Calculated properties

We ran LDA on Ca2PbBr6 (space group C2/m) and found that its formation energy is -1.96 eV per atom.
We ran LDA on MgCdSSe (space group P3m1) (+2% biaxial strain in the (0001) plane) and found that its volume is 25.6 Å³ per atom.
We ran SevenNet-0 (machine-learned potential) on L12 Fe3Ge (remark: without LO-TO splitting) and found that its highest zone-center phonon frequency is 209 cm⁻¹.
When Sr4SnTe5 (space group I4/mmm) (+0.75% uniaxial strain along [001]) is calculated with r2SCAN, the calculated smallest direct gap is 1.053 eV.
We ran r2SCAN on Nb3Ru2Mo (space group Amm2) and found that its density of states within about 0.2 eV of the Fermi level is 0.768 states/eV per atom, its Drude plasma energy (mean over directions) is 4.973 eV and its resistivity times mean free path, ρλ (mean over directions) is 10.05 10⁻¹⁶ Ω m².
When Pb3InO (space group Pm-3m) is calculated with r2SCAN (remark: without LO-TO splitting), the highest zone-center phonon frequency is 69 cm⁻¹.
We ran PBEsol on Ba5SSe4 (space group Immm) (remark: doubtful) and found that its mean electron effective mass is 0.41 electron masses.
We ran PBEsol on MgHf2C (space group R3m) and found that its density of states within about 0.2 eV of the Fermi level is 0.632 states/eV per atom, its mean Fermi velocity is 3.318 10⁵ m/s, its shear modulus (Hill average) is 34.01 GPa, its Young's modulus (Hill average) is 91.85 GPa, its elastic constant C11 is 225.3 GPa and its elastic constant C12 is 82.14 GPa.